Relaxed structures from a DFT study of Re on Al's site in YAl3N4 (Cm)

They can include metastable forms and reference structures, such as a clean host or a free molecule. Learned potentials proposed many of the starting structures, and made any amorphous part.

A periodic cell (Al26N36ReY9, charge +2), relaxed in HSE06 with forces of up to 0.16 eV/Å left:
72
Lattice="0 -9.8123 0 9.1326 0 5.0285 -8.6343 -4.9061 5.0669" pbc="T T T"
N 0.165 -8.079 1.226
N 0.142 -4.853 1.298
N 0.191 -1.608 1.333
Al 1.826 -8.132 2.02
Al 1.907 -1.6 1.971
Al 1.831 -4.879 2.079
Al -1.26 -8.034 2.392
Al -1.352 -4.855 2.397
Al -1.294 -1.643 2.418
N -1.148 -9.692 3.342
N -1.246 -6.44 3.418
N 4.695 -4.889 3.419
N -1.191 -3.237 3.441
N 4.692 -1.632 3.437
N 4.64 -8.158 3.484
N -4.721 -9.797 3.934
N 1.117 -8.114 3.858
N 1.213 -11.436 3.972
N -4.614 -6.498 3.962
N 1.305 -4.888 3.961
N -4.607 -3.29 3.967
Al 0.339 -6.475 4.439
Al 6.303 -4.885 4.426
Al 6.322 -1.62 4.433
Al 6.283 -8.153 4.47
Al -5.523 -4.894 4.458
Al 0.347 -3.367 4.524
Al -5.476 -11.541 4.603
Re 0.416 -9.914 4.583
Al -5.472 -8.065 4.587
Y -2.711 -9.814 4.985
Y 3.04 -8.233 5.019
Y -2.709 -6.498 5.039
Y -2.703 -3.3 5.035
Y 3.236 -11.439 5.061
Y 3.244 -4.928 5.053
N -2.657 -11.447 6.344
N -0.184 -9.818 6.279
N 3.582 -9.821 6.337
N -2.641 -8.184 6.332
N 3.36 -6.603 6.356
N -2.572 -4.893 6.422
N 3.374 -3.265 6.374
N -5.811 -8.14 6.549
N 6.119 -8.121 6.496
N 0.083 -6.548 6.503
N -5.82 -4.871 6.527
N 6.016 -4.882 6.458
N 0.087 -3.262 6.516
N 6.111 -1.639 6.493
N -5.823 -11.428 6.554
Al 5.267 -9.774 7.024
Al -0.993 -11.544 7.127
Al -0.974 -8.082 7.112
Al 5.072 -6.544 7.101
Al 5.08 -3.263 7.117
Al -0.874 -4.908 7.161
Al -4.047 -14.689 7.538
Al -4.08 -11.441 7.533
Al -4.058 -8.171 7.515
Al 1.909 -6.554 7.497
Al 1.917 -3.265 7.508
Al 2.702 -9.811 7.901
N 2.115 -11.466 8.513
N 2.097 -8.165 8.528
N 1.991 -4.911 8.47
N -1.446 -14.698 9.013
N -1.457 -11.435 8.959
N -1.428 -8.162 8.959
Y 0.505 -11.361 9.989
Y 0.513 -8.132 10.04
Y 0.485 -14.678 10.079

A periodic cell (Al26N36ReY9), relaxed in HSE06:
72
Lattice="0 -9.8123 0 9.1326 0 5.0285 -8.6343 -4.9061 5.0669" pbc="T T T"
Y -0.047 -9.811 0.11
N 0.13 -4.906 1.327
N 0.183 -8.13 1.401
N 0.185 -1.679 1.401
Al 1.911 -8.155 2.05
Al 1.832 -4.905 2.081
Al 1.91 -1.654 2.053
Al -3.733 -9.813 2.221
Al -1.435 -8.101 2.33
Al -1.434 -1.711 2.33
Al -1.354 -4.906 2.444
N -1.856 -9.812 2.869
N 4.686 -8.162 3.404
N 4.736 -4.906 3.432
N 4.687 -1.649 3.403
N -1.238 -6.543 3.452
N -1.238 -3.268 3.451
N 1.283 -8.137 4.02
N -4.647 -6.522 3.962
N 1.242 -4.902 3.957
N -4.647 -3.288 3.961
N 1.283 -1.667 4.03
N -4.52 -9.81 4.143
Al 6.315 -8.137 4.419
Al 6.316 -1.674 4.419
Al -5.46 -11.418 4.496
Al -5.461 -8.205 4.496
Al 0.335 -6.485 4.524
Al -5.55 -4.906 4.477
Al 6.34 -4.904 4.457
Al 0.334 -3.321 4.525
Re 0.866 -9.804 4.689
Y -8.591 -11.447 5.046
Y -2.449 -9.813 4.992
Y -8.59 -8.176 5.046
Y 3.192 -4.909 4.992
Y -2.741 -13.086 5.056
Y -2.741 -6.541 5.058
Y 3.379 -11.384 5.19
Y 3.38 -8.245 5.194
N 5.976 -8.001 6.345
N 5.978 -1.811 6.345
N -2.543 -11.442 6.374
N -2.541 -8.187 6.376
N 3.31 -6.494 6.383
N -2.564 -4.907 6.399
N 3.31 -3.322 6.383
N 0.095 -6.535 6.53
N -5.821 -4.905 6.541
N 6.024 -4.906 6.495
N 0.095 -3.278 6.531
N -5.814 -11.442 6.553
N 3.646 -9.818 6.593
N -5.815 -8.181 6.554
N 0.168 -9.816 6.657
Al 5.034 -6.488 7.101
Al 5.034 -3.324 7.101
Al -0.866 -11.465 7.163
Al -0.865 -8.161 7.164
Al -0.873 -4.906 7.172
Al -4.028 -11.423 7.489
Al 2.018 -9.814 7.528
Al -4.028 -8.203 7.489
Al 1.876 -6.527 7.527
Al -4.041 -4.906 7.52
Al 1.876 -3.288 7.528
N 2.056 -11.453 8.499
N 2.057 -8.174 8.497
N 1.93 -4.908 8.555
N -1.389 -11.437 8.997
N -1.389 -8.184 8.997
N -1.433 -4.905 9.027

A periodic cell (Al26N36ReY9, charge -2, net moment 2 μB), relaxed in HSE06:
72
Lattice="0 -9.8123 0 9.1326 0 5.0285 -8.6343 -4.9061 5.0669" pbc="T T T"
Y -0.039 -9.808 0.098
N 0.165 -8.103 1.343
N 0.122 -4.897 1.31
N 0.171 -1.682 1.372
Al 1.887 -8.129 2.07
Al 1.822 -4.901 2.077
Al -3.733 -9.819 2.238
Al 1.856 -1.655 2.155
Al -1.431 -8.091 2.31
Al -1.425 -1.71 2.323
Al -1.349 -4.894 2.443
N -1.834 -9.805 2.842
N 4.691 -8.175 3.397
N -1.25 -6.534 3.43
N 4.718 -4.919 3.443
N -1.249 -3.259 3.447
N 4.688 -1.658 3.403
N 1.419 -7.98 3.918
N 1.211 -4.893 3.938
N -4.628 -6.524 3.978
N -4.64 -3.292 3.963
N 1.345 -1.734 4.032
N 7.194 -0.011 3.971
N -4.449 -9.806 4.155
Al 6.298 -8.151 4.434
Al 6.298 -1.683 4.439
Al -5.437 -11.398 4.483
Al -5.439 -8.222 4.501
Al 0.362 -6.516 4.471
Al -5.547 -4.912 4.501
Al 6.324 -4.915 4.47
Al 0.373 -3.258 4.49
Re 0.869 -9.612 4.791
Y -2.297 -9.825 5.004
Y 3.148 -4.914 4.981
Y 3.304 -11.388 5.147
Y -2.714 -6.572 5.064
Y -2.734 -3.289 5.057
Y 3.365 -8.246 5.205
N -2.565 -11.461 6.377
N -2.557 -8.211 6.395
N 5.967 -7.999 6.356
N 3.32 -6.473 6.4
N -2.575 -4.929 6.401
N 3.316 -3.332 6.377
N 5.996 -1.824 6.361
N -5.815 -11.426 6.519
N 0.088 -6.542 6.548
N -5.837 -4.901 6.533
N 6.024 -4.905 6.501
N 3.662 -9.849 6.593
N -5.827 -8.183 6.553
N 0.085 -3.299 6.559
N 0.058 -9.881 6.775
Al 5.036 -6.483 7.111
Al 5.03 -3.319 7.095
Al -0.888 -11.495 7.187
Al -0.866 -8.197 7.176
Al -0.878 -4.921 7.176
Al 1.98 -9.799 7.441
Al -4.049 -11.434 7.482
Al -4.051 -8.213 7.489
Al 1.874 -6.541 7.52
Al -4.068 -4.914 7.516
Al 1.885 -3.286 7.525
N 2.085 -11.446 8.48
N 2.078 -8.183 8.496
N 1.944 -4.914 8.554
N -1.42 -11.459 9.023
N -1.407 -8.191 9.017
Y 0.548 -11.423 10.028
Y 0.548 -8.17 10.054

A periodic cell (Al26N36ReY9, charge -1, net moment 3 μB), relaxed in HSE06 with forces of up to 0.16 eV/Å left:
72
Lattice="0 -9.8123 0 9.1326 0 5.0285 -8.6343 -4.9061 5.0669" pbc="T T T"
Y -0.04 -9.81 0.1
N 0.127 -4.906 1.316
N 0.166 -8.126 1.375
N 0.167 -1.682 1.376
Al 1.881 -8.139 2.096
Al 1.828 -4.905 2.078
Al 1.88 -1.669 2.1
Al -3.755 -9.812 2.205
Al -1.439 -8.099 2.32
Al -1.439 -1.715 2.32
Al -1.351 -4.907 2.441
N -1.845 -9.813 2.848
N 4.689 -8.165 3.403
N -1.248 -6.544 3.435
N 4.72 -4.907 3.445
N -1.248 -3.27 3.434
N 4.688 -1.649 3.403
N 1.224 -4.902 3.938
N 7.2 -9.811 3.964
N 1.352 -8.058 3.979
N -4.629 -6.521 3.976
N -4.629 -3.289 3.976
N 1.349 -1.745 3.984
N -4.512 -9.81 4.124
Al 6.307 -8.139 4.426
Al 6.306 -1.671 4.425
Al -5.446 -11.422 4.517
Al -5.447 -8.201 4.518
Al 0.366 -6.522 4.474
Al -5.539 -4.905 4.506
Al 6.329 -4.904 4.465
Al 0.367 -3.284 4.476
Re 0.776 -9.803 4.752
Y -2.413 -9.811 4.977
Y 3.158 -4.908 4.992
Y -2.713 -13.079 5.064
Y -2.713 -6.548 5.065
Y 3.324 -11.398 5.156
Y 3.325 -8.229 5.157
N 5.966 -8.005 6.349
N 5.967 -1.807 6.349
N -2.542 -11.427 6.384
N -2.541 -8.2 6.386
N 3.315 -6.491 6.391
N -2.564 -4.907 6.403
N 3.314 -3.325 6.391
N -5.81 -11.436 6.545
N -5.812 -8.186 6.546
N 0.104 -6.531 6.541
N -5.832 -4.905 6.547
N 6.024 -4.906 6.496
N 0.104 -3.28 6.542
N 3.61 -9.815 6.559
N 0.163 -9.814 6.713
Al 5.033 -6.49 7.105
Al 5.032 -3.322 7.105
Al -0.852 -11.467 7.163
Al -0.852 -8.159 7.163
Al -0.865 -4.906 7.171
Al -4.032 -11.422 7.492
Al -4.033 -8.205 7.492
Al 1.883 -6.529 7.533
Al -4.053 -4.907 7.515
Al 1.882 -3.289 7.533
Al 2.054 -9.815 7.563
N 2.075 -11.459 8.515
N 2.074 -8.172 8.516
N 1.95 -4.909 8.56
N -1.401 -11.439 9.002
N -1.401 -8.182 9.002
Y 0.538 -11.448 10.065
Y 0.537 -8.175 10.068

A periodic cell (Al26N36ReY9, charge -1, net moment 1 μB), relaxed in HSE06 with forces of up to 0.30 eV/Å left:
72
Lattice="0 -9.8123 0 9.1326 0 5.0285 -8.6343 -4.9061 5.0669" pbc="T T T"
Y -0.037 -9.81 0.087
N 0.127 -4.906 1.319
N 0.167 -8.128 1.361
N 0.167 -1.68 1.362
Al 1.867 -8.162 2.113
Al 1.832 -4.906 2.074
Al 1.865 -1.646 2.115
Al -3.728 -9.812 2.212
Al -1.429 -8.103 2.315
Al -1.43 -1.709 2.314
Al -1.352 -4.907 2.44
N -1.844 -9.812 2.849
N 4.691 -8.166 3.402
N -1.242 -6.547 3.434
N 4.723 -4.906 3.437
N -1.243 -3.265 3.432
N 4.689 -1.644 3.4
N 1.233 -4.903 3.936
N 1.347 -8.114 3.987
N -4.632 -6.522 3.97
N -4.635 -3.288 3.969
N 1.343 -1.694 3.99
N -4.508 -9.81 4.144
Al 6.303 -8.143 4.429
Al 6.303 -1.667 4.428
Al -5.448 -11.421 4.522
Al -5.449 -8.202 4.524
Al 0.373 -6.538 4.457
Al -5.543 -4.906 4.498
Al 6.326 -4.905 4.463
Al 0.371 -3.269 4.457
Re 0.811 -9.806 4.942
Y -2.719 -13.081 5.05
Y -2.393 -9.811 4.974
Y 3.171 -4.91 4.99
Y -2.719 -6.545 5.052
Y 3.316 -11.392 5.157
Y 3.317 -8.235 5.16
N 5.985 -7.999 6.348
N 5.984 -1.814 6.346
N -2.561 -11.433 6.376
N -2.561 -8.195 6.379
N 3.315 -6.492 6.382
N -2.565 -4.906 6.391
N 3.315 -3.323 6.381
N 0.097 -6.544 6.536
N -5.83 -4.904 6.538
N 6.022 -4.906 6.494
N 0.097 -3.27 6.537
N -5.826 -11.448 6.553
N 3.664 -9.817 6.565
N -5.827 -8.175 6.554
N 0.144 -9.814 6.726
Al 5.033 -6.496 7.097
Al 5.033 -3.316 7.097
Al -0.897 -11.502 7.174
Al -0.897 -8.123 7.175
Al -0.869 -4.906 7.159
Al -4.05 -11.428 7.49
Al 2.106 -9.813 7.543
Al -4.05 -8.198 7.491
Al 1.887 -6.535 7.527
Al -4.054 -4.905 7.509
Al 1.887 -3.28 7.527
N 2.078 -11.451 8.51
N 2.077 -8.177 8.511
N 1.948 -4.908 8.544
N -1.401 -11.44 9.002
N -1.401 -8.182 9.003
N -1.434 -4.905 9.019
Y 0.542 -11.443 10.063
Y 0.542 -8.18 10.066

A periodic cell (Al26N36ReY9, charge +1, net moment 3 μB), relaxed in HSE06 with forces of up to 0.14 eV/Å left:
72
Lattice="0 -9.8123 0 9.1326 0 5.0285 -8.6343 -4.9061 5.0669" pbc="T T T"
N 0.163 -8.173 1.313
N 0.147 -4.915 1.334
N 0.163 -1.658 1.312
Al 1.878 -8.174 2.004
Al 1.877 -1.654 2.004
Al 1.855 -4.914 2.07
Al -1.319 -8.155 2.418
Al -1.348 -4.917 2.428
Al -1.319 -1.678 2.418
N -1.163 -9.823 3.37
N 4.689 -8.181 3.44
N -1.221 -6.542 3.438
N 4.716 -4.917 3.419
N -1.222 -3.292 3.438
N 4.688 -1.651 3.44
N 1.242 -8.143 3.901
N 1.24 -1.68 3.902
N -4.594 -9.819 3.989
N -4.63 -6.543 3.955
N 1.303 -4.911 3.951
N -4.631 -3.283 3.955
Al 6.321 -4.914 4.447
Al -5.495 -11.456 4.481
Al -5.495 -8.183 4.481
Al 6.312 -8.185 4.461
Al 0.364 -6.486 4.474
Al -5.52 -4.914 4.457
Al 0.363 -3.339 4.475
Al 6.312 -1.642 4.461
Re 0.543 -9.817 4.602
Y -2.658 -9.821 5.027
Y -2.719 -6.545 5.047
Y 3.237 -4.916 5.036
Y -2.72 -3.287 5.048
Y 3.194 -11.42 5.057
Y 3.195 -8.223 5.057
N -2.557 -11.451 6.381
N 3.455 -9.822 6.422
N -2.557 -8.193 6.382
N 3.359 -6.564 6.363
N -2.567 -4.916 6.394
N 3.358 -3.268 6.363
N -5.805 -11.454 6.518
N -5.805 -8.187 6.519
N 6.056 -8.171 6.494
N 0.106 -6.548 6.504
N -5.809 -4.914 6.518
N 6.022 -4.914 6.48
N 0.106 -3.28 6.505
N 6.056 -1.658 6.494
N 0.16 -9.82 6.572
Al 5.138 -9.82 7.137
Al 5.065 -6.552 7.112
Al -0.869 -4.914 7.144
Al 5.065 -3.276 7.112
Al -0.885 -11.508 7.163
Al -0.885 -8.132 7.164
Al -4.037 -11.453 7.507
Al 1.994 -9.823 7.543
Al -4.037 -8.192 7.507
Al 1.9 -6.551 7.497
Al -4.036 -4.916 7.521
Al 1.899 -3.283 7.497
N 2.027 -11.462 8.486
N 2.028 -8.183 8.487
N 1.993 -4.916 8.477
N -1.422 -11.46 9.006
N -1.423 -8.178 9.007
N -1.435 -4.913 9.006
Y 0.514 -11.447 10.072
Y 0.515 -8.196 10.073
Y 0.493 -4.915 10.082

A periodic cell (Al26N36ReY9, charge +1, net moment 1 μB), relaxed in HSE06:
72
Lattice="0 -9.8123 0 9.1326 0 5.0285 -8.6343 -4.9061 5.0669" pbc="T T T"
N 0.182 -8.154 1.304
N 0.139 -4.915 1.342
N 0.183 -1.672 1.306
Al 1.875 -8.164 2.03
Al 1.876 -1.663 2.031
Al 1.848 -4.914 2.081
Al -1.292 -8.141 2.415
Al -1.368 -4.915 2.425
Al -1.292 -1.686 2.416
N -1.082 -9.819 3.331
N 4.706 -8.175 3.428
N -1.253 -6.529 3.44
N 4.715 -4.916 3.426
N -1.252 -3.3 3.439
N 4.707 -1.657 3.427
N 1.189 -8.11 3.941
N 1.192 -1.717 3.945
N -4.587 -9.82 3.965
N -4.637 -6.542 3.958
N 1.292 -4.913 3.961
N -4.637 -3.284 3.958
Al -5.488 -11.454 4.486
Al -5.488 -8.186 4.486
Al 6.318 -8.187 4.466
Al 0.337 -6.479 4.479
Al -5.526 -4.914 4.461
Al 6.319 -4.914 4.451
Al 0.337 -3.349 4.481
Al 6.318 -1.641 4.466
Re 0.493 -9.822 4.649
Y -2.611 -9.822 4.978
Y 3.178 -8.203 5.002
Y 3.232 -4.916 5.04
Y 3.182 -1.629 5.004
Y -2.731 -6.549 5.056
Y -8.63 -4.914 5.066
Y -2.731 -3.283 5.055
N -2.55 -11.427 6.367
N 3.431 -9.822 6.363
N -2.55 -8.218 6.368
N 3.36 -6.578 6.357
N -2.563 -4.916 6.398
N 3.361 -3.255 6.357
N -5.801 -11.448 6.525
N -5.801 -8.192 6.526
N 6.067 -8.181 6.504
N 0.098 -6.545 6.519
N -5.816 -4.914 6.54
N 6.008 -4.914 6.473
N 0.098 -3.286 6.519
N 6.066 -1.646 6.504
N 0.192 -9.823 6.571
Al 5.117 -9.819 7.109
Al 5.065 -6.559 7.113
Al 5.065 -3.27 7.114
Al -0.89 -11.518 7.167
Al -0.89 -8.124 7.168
Al -0.866 -4.915 7.156
Al -4.028 -11.44 7.501
Al -4.029 -8.205 7.501
Al 1.902 -6.555 7.494
Al -4.033 -4.916 7.52
Al 1.901 -3.279 7.493
Al 2.036 -9.822 7.552
N 2.037 -11.457 8.486
N 2.038 -8.189 8.487
N 1.992 -4.917 8.475
N -1.423 -11.46 9.008
N -1.422 -8.179 9.01
N -1.428 -4.913 9.017
Y 0.52 -11.436 10.066
Y 0.521 -8.204 10.069

A periodic cell (Al26N36ReY9, charge +4), relaxed in DD-RSH-CAM with forces of up to 0.14 eV/Å left:
72
Lattice="0 -9.8123 0 9.1326 0 5.0285 -8.6343 -4.9061 5.0669" pbc="T T T"
N 0.183 -8.156 1.344
N 0.147 -4.907 1.306
N 0.183 -1.658 1.343
Al 1.916 -8.189 1.933
Al 1.916 -1.624 1.932
Al 1.829 -4.907 2.087
Al -1.328 -8.037 2.366
Al -1.327 -4.907 2.416
Al -1.329 -1.776 2.366
N -1.203 -9.812 3.374
N 4.71 -4.907 3.426
N 4.682 -8.173 3.465
N -1.186 -6.523 3.459
N -1.186 -3.29 3.459
N 4.68 -1.642 3.464
N -4.74 -9.812 3.917
N 1.157 -11.338 3.985
N 1.154 -8.287 3.988
N -4.616 -6.509 3.967
N 1.306 -4.905 3.984
N -4.616 -3.302 3.967
Re 0.296 -9.814 4.441
Al 6.315 -8.174 4.443
Al -5.521 -4.906 4.437
Al 6.319 -4.905 4.43
Al 6.314 -1.637 4.444
Al 0.33 -6.426 4.55
Al -5.482 -11.555 4.581
Al -5.483 -8.068 4.582
Al 0.33 -3.387 4.55
Y -2.777 -9.815 5.042
Y 9.117 -9.813 5.033
Y -2.72 -6.501 5.043
Y -2.719 -3.312 5.043
Y 3.197 -11.453 5.058
Y 3.198 -8.171 5.057
Y 3.261 -4.906 5.06
N -0.258 -9.817 6.132
N 3.521 -9.812 6.323
N -2.651 -11.459 6.352
N -2.65 -8.169 6.351
N 3.371 -6.561 6.38
N -2.554 -4.908 6.424
N 3.371 -3.251 6.381
N 6.093 -8.152 6.506
N 0.092 -6.551 6.514
N -5.799 -4.906 6.519
N 6.036 -4.905 6.491
N 0.093 -3.262 6.515
N 6.092 -1.659 6.506
N -5.812 -11.461 6.561
N -5.812 -8.165 6.56
Al 5.22 -9.812 7.033
Al -1.001 -11.58 7.133
Al -1.004 -8.042 7.136
Al 5.07 -6.527 7.126
Al 5.07 -3.284 7.126
Al -0.872 -4.906 7.176
Al -4.06 -11.45 7.539
Al -4.06 -8.178 7.538
Al 1.922 -6.548 7.52
Al -4.012 -4.908 7.546
Al 1.921 -3.267 7.52
Al 2.686 -9.813 7.919
N 2.096 -11.465 8.527
N 2.097 -8.161 8.527
N 1.981 -4.907 8.489
N -1.425 -11.45 8.967
N -1.426 -8.17 8.969
N -1.437 -4.905 9.022
Y 0.52 -11.436 10.036
Y 0.519 -8.191 10.036

A periodic cell (Al26N36ReY9, charge +3, net moment 1 μB), relaxed in DD-RSH-CAM:
72
Lattice="0 -9.8123 0 9.1326 0 5.0285 -8.6343 -4.9061 5.0669" pbc="T T T"
N 0.164 -8.151 1.316
N 0.148 -4.9 1.305
N 0.165 -1.651 1.325
Al 1.868 -8.181 1.999
Al 1.883 -1.621 1.969
Al 1.829 -4.903 2.086
Al -1.319 -8.077 2.388
Al -1.322 -4.905 2.42
Al -1.323 -1.73 2.39
N -1.215 -9.794 3.371
N -1.191 -6.522 3.442
N 4.699 -4.904 3.427
N 4.685 -8.173 3.461
N -1.178 -3.28 3.452
N 4.689 -1.637 3.456
N 1.222 -11.365 3.948
N -4.744 -9.813 3.928
N 1.215 -8.227 3.956
N -4.609 -6.51 3.974
N 1.309 -4.908 3.975
N -4.608 -3.304 3.975
Al 6.316 -8.174 4.442
Al 6.311 -4.903 4.425
Al 6.32 -1.635 4.434
Re 0.333 -9.839 4.495
Al 0.361 -6.479 4.503
Al -5.521 -4.907 4.457
Al 0.354 -3.371 4.53
Al -5.485 -11.564 4.6
Al -5.484 -8.065 4.593
Y -2.773 -9.811 5.03
Y -2.705 -6.499 5.039
Y -2.705 -3.304 5.042
Y 3.198 -8.184 5.058
Y 3.251 -4.917 5.061
Y 3.219 -1.652 5.06
N -0.284 -9.802 6.187
N -2.658 -11.454 6.35
N 3.511 -9.828 6.336
N -2.668 -8.164 6.343
N 3.372 -6.567 6.383
N -2.562 -4.901 6.42
N 3.373 -3.266 6.385
N 6.084 -8.155 6.499
N 0.086 -6.556 6.507
N -5.817 -4.901 6.525
N 6.036 -4.905 6.487
N 0.091 -3.26 6.51
N 6.085 -1.659 6.502
N -5.821 -11.46 6.566
N -5.821 -8.16 6.562
Al 5.218 -9.813 7.033
Al -0.996 -11.553 7.125
Al -1.004 -8.07 7.116
Al 5.073 -6.534 7.126
Al 5.074 -3.287 7.128
Al -0.872 -4.91 7.163
Al -4.068 -11.451 7.536
Al -4.069 -8.173 7.533
Al 1.915 -6.555 7.512
Al -4.029 -4.903 7.535
Al 1.92 -3.269 7.518
Al 2.686 -9.819 7.933
N 2.098 -11.476 8.536
N 2.096 -8.162 8.533
N 1.992 -4.913 8.479
N -1.432 -11.445 8.964
N -1.433 -8.175 8.961
N -1.431 -4.904 9.016
Y 0.509 -11.432 10.037
Y 0.508 -8.183 10.037
Y 0.491 -14.713 10.088

A periodic cell (Al26N36ReY9, charge +2, net moment 2 μB), relaxed in DD-RSH-CAM with forces of up to 0.12 eV/Å left:
72
Lattice="0 -9.8123 0 9.1326 0 5.0285 -8.6343 -4.9061 5.0669" pbc="T T T"
N 0.166 -8.132 1.298
N 0.147 -4.891 1.294
N 0.167 -1.647 1.298
Al 1.86 -8.159 2.018
Al 1.86 -1.619 2.019
Al 1.831 -4.89 2.076
Al -1.308 -8.086 2.391
Al -1.333 -4.89 2.405
Al -1.308 -1.693 2.391
N -1.208 -9.796 3.346
N -1.206 -6.505 3.425
N 4.697 -4.89 3.421
N -1.205 -3.275 3.425
N 4.687 -8.158 3.451
N 4.688 -1.624 3.451
N -4.742 -9.794 3.925
N 1.219 -8.147 3.932
N 1.221 -1.631 3.933
N -4.603 -6.491 3.97
N 1.303 -4.888 3.955
N -4.603 -3.285 3.97
Al 6.316 -8.157 4.433
Al 6.309 -4.888 4.421
Al 6.317 -1.621 4.434
Re 0.361 -9.795 4.535
Al 0.362 -6.462 4.473
Al -5.518 -4.889 4.459
Al 0.362 -3.315 4.474
Al -5.481 -11.543 4.595
Al -5.481 -8.047 4.596
Y 3.186 -11.42 5.041
Y -2.756 -9.796 5.014
Y 3.185 -8.17 5.04
Y -2.694 -6.489 5.037
Y 3.238 -4.891 5.049
Y -2.694 -3.292 5.037
N -2.657 -11.438 6.34
N -0.221 -9.796 6.271
N 3.531 -9.796 6.336
N -2.656 -8.155 6.34
N 3.371 -6.546 6.371
N -2.567 -4.891 6.417
N 3.371 -3.234 6.371
N 6.091 -8.134 6.488
N 0.086 -6.537 6.503
N -5.826 -4.889 6.53
N 6.026 -4.889 6.471
N 0.086 -3.243 6.504
N 6.089 -1.643 6.489
N -5.818 -11.444 6.556
N -5.819 -8.148 6.555
Al 5.231 -9.795 7.022
Al -0.978 -11.502 7.106
Al -0.978 -8.088 7.107
Al 5.074 -6.519 7.115
Al 5.074 -3.258 7.115
Al -0.869 -4.889 7.153
Al -4.066 -11.436 7.524
Al -4.066 -8.158 7.523
Al 1.913 -6.535 7.502
Al -4.04 -4.891 7.527
Al 1.913 -3.247 7.501
Al 2.683 -9.796 7.916
N 2.105 -11.456 8.53
N 2.105 -8.137 8.53
N 1.999 -4.891 8.471
N -1.428 -14.7 9.01
N -1.436 -11.427 8.955
N -1.436 -8.161 8.956
Y 0.508 -11.417 10.023
Y 0.508 -8.175 10.025
Y 0.5 -14.703 10.082

A periodic cell (Al26N36ReY9, charge +1, net moment 1 μB), relaxed in DD-RSH-CAM with forces of up to 0.29 eV/Å left:
72
Lattice="0 -9.8123 0 9.1326 0 5.0285 -8.6343 -4.9061 5.0669" pbc="T T T"
N 0.179 -8.157 1.305
N 0.139 -4.915 1.337
N 0.182 -1.668 1.307
Al 1.87 -8.162 2.031
Al 1.873 -1.664 2.032
Al 1.843 -4.914 2.085
Al -1.29 -8.142 2.418
Al -1.361 -4.914 2.428
Al -1.289 -1.684 2.418
N -1.097 -9.818 3.338
N 4.71 -8.177 3.43
N -1.245 -6.528 3.44
N 4.718 -4.916 3.421
N -1.243 -3.297 3.44
N 4.712 -1.654 3.429
N 1.2 -8.112 3.947
N -4.595 -9.821 3.963
N -4.635 -6.542 3.956
N 1.291 -4.913 3.963
N -4.634 -3.283 3.956
N 1.204 -1.715 3.953
Al 6.316 -4.914 4.446
Al -5.493 -11.458 4.483
Al -5.49 -8.183 4.482
Al 6.317 -8.186 4.464
Al 0.343 -6.484 4.473
Al -5.52 -4.913 4.456
Al 0.345 -3.344 4.476
Al 6.317 -1.642 4.466
Re 0.48 -9.824 4.648
Y -2.627 -9.818 4.988
Y 3.183 -8.193 5.005
Y 3.235 -4.914 5.034
Y 3.19 -1.642 5.007
Y -2.732 -6.544 5.05
Y -2.731 -3.293 5.052
N -2.555 -11.435 6.365
N 3.433 -9.823 6.357
N -2.554 -8.21 6.368
N 3.361 -6.573 6.357
N -2.565 -4.918 6.397
N 3.361 -3.261 6.359
N -5.803 -11.446 6.527
N -5.803 -8.194 6.526
N 6.066 -8.179 6.505
N 0.094 -6.542 6.524
N -5.821 -4.914 6.548
N 6.013 -4.915 6.475
N 0.094 -3.289 6.524
N 6.065 -1.647 6.508
N 0.182 -9.824 6.563
Al 5.115 -9.818 7.104
Al 5.064 -6.559 7.111
Al 5.065 -3.271 7.112
Al -0.899 -11.527 7.167
Al -0.898 -8.115 7.169
Al -0.873 -4.915 7.159
Al -4.027 -11.444 7.502
Al -4.028 -8.201 7.502
Al 1.906 -6.554 7.494
Al -4.031 -4.915 7.518
Al 1.905 -3.281 7.494
Al 2.052 -9.822 7.554
N 2.038 -11.456 8.484
N 2.04 -8.189 8.486
N 2 -4.917 8.478
N -1.422 -11.459 9.007
N -1.421 -8.179 9.009
N -1.43 -4.914 9.02
Y 0.52 -11.443 10.065
Y 0.52 -8.197 10.069
Y 0.501 -4.912 10.091

A periodic cell (Al26N36ReY9, net moment 2 μB), relaxed in DD-RSH-CAM:
72
Lattice="0 -9.8123 0 9.1326 0 5.0285 -8.6343 -4.9061 5.0669" pbc="T T T"
Y -0.037 -9.812 0.088
N 0.132 -4.906 1.322
N 0.167 -8.14 1.383
N 0.166 -1.67 1.383
Al 1.879 -8.162 2.08
Al 1.829 -4.905 2.08
Al 1.878 -1.646 2.079
Al -3.738 -9.813 2.194
Al -1.435 -8.111 2.328
Al -1.435 -1.703 2.327
Al -1.346 -4.907 2.441
N -1.866 -9.813 2.88
N 4.697 -8.166 3.405
N -1.234 -6.549 3.44
N 4.731 -4.907 3.432
N -1.234 -3.266 3.439
N 4.697 -1.646 3.404
N 1.246 -4.902 3.95
N 1.316 -8.139 4.01
N -4.635 -6.521 3.967
N -4.636 -3.288 3.966
N 1.312 -1.665 4.011
N -4.564 -9.81 4.124
Al 6.314 -8.14 4.421
Al 6.314 -1.669 4.421
Al -5.462 -11.436 4.52
Al -5.463 -8.186 4.52
Al 0.357 -6.511 4.485
Al -5.541 -4.905 4.488
Al 6.333 -4.904 4.453
Al 0.355 -3.298 4.486
Re 0.805 -9.809 4.823
Y -2.505 -9.813 4.979
Y 3.19 -4.909 4.997
Y -8.596 -11.451 5.052
Y -8.596 -8.172 5.053
Y -2.723 -6.54 5.053
Y -2.724 -3.273 5.051
Y 3.353 -11.399 5.161
Y 3.356 -8.229 5.164
N 5.978 -8.004 6.346
N 5.979 -1.809 6.345
N -2.548 -11.436 6.373
N -2.548 -8.19 6.374
N 3.314 -6.498 6.384
N -2.562 -4.906 6.393
N 3.314 -3.318 6.383
N 3.643 -9.817 6.55
N 0.1 -6.537 6.531
N -5.826 -4.905 6.549
N 6.025 -4.906 6.496
N 0.1 -3.275 6.531
N -5.821 -11.447 6.562
N 0.177 -9.813 6.641
N -5.821 -8.175 6.562
Al 5.034 -6.492 7.098
Al 5.033 -3.319 7.097
Al -0.886 -11.503 7.167
Al -0.887 -8.12 7.168
Al -0.873 -4.905 7.165
Al -4.032 -11.429 7.494
Al -4.032 -8.197 7.494
Al 1.888 -6.529 7.53
Al -4.037 -4.906 7.513
Al 1.887 -3.288 7.53
Al 2.137 -9.815 7.598
N 2.063 -11.457 8.514
N 2.064 -8.172 8.513
N 1.951 -4.908 8.548
N -1.39 -11.436 8.992
N -1.391 -8.184 8.993
N -1.43 -4.904 9.022
